HSE06 on r²SCAN geometries run on a-GaZnO (Ga:Zn = 5:1), Ga atom (bonded to 5 O; 3.99 Å from the defect) at an O vacancy (charge 0; the missing O was bonded to 3 Ga; nearest metals Ga at 1.6 Å, Ga at 1.7 Å, Ga at 2.1 Å, Zn at 2.8 Å and Ga at 3.0 Å) (remark: such values missed their lab check; a learned potential made the glass) finished: quadrupole coupling C_Q of ⁷¹Ga = -17.1 MHz
DFT-r2SCAN run on a-GaZnO (Ga:Zn = 2:1), Ga atom (neighbours O at 1.95, 1.95, 1.96 and 1.99 Å; H at 1.69 Å; nearest metal Ga at 2.67 Å; 1.69 Å from the defect) at an O vacancy with one H 2.0 Å away (charge -1; as H on metal; the missing O was bonded to 2 Ga and 2 Zn; the metals nearest to the vacant site are Ga at 1.5 Å, Zn at 1.6 Å, Ga at 2.0 Å, Zn at 2.7 Å and Zn at 2.8 Å) (remark: such values missed their lab check; a learned potential made the glass; metals trap two of the electrons) finished: quadrupole coupling C_Q of ⁷¹Ga = 17.7 MHz, field-gradient asymmetry η = 0.44
LAK on r²SCAN geometries run on amorphous In-Ga-Zn oxide (In:Ga:Zn = 2:3:1), Ga atom (bonded to 4 O at 1.82 to 1.97 Å), defect-free, quenched sample 6 (remark: such values missed their lab check; a learned potential made the glass) finished: quadrupole coupling C_Q of ⁷¹Ga = 26.5 MHz
HSE06 on r²SCAN geometries run on a-InGaO (In:Ga = 1:5), Ga atom (bonded to 4 O; 3.39 Å from the defect) at an O vacancy holding two H (charge 0; as two H on metals; the missing O was bonded to 3 Ga; nearest metals Ga at 1.9 Å, Ga at 2.0 Å, Ga at 2.1 Å, Ga at 3.7 Å and Ga at 3.9 Å) (remark: such values missed their lab check; a learned potential made the glass) finished: quadrupole coupling C_Q of ⁷¹Ga = 20.2 MHz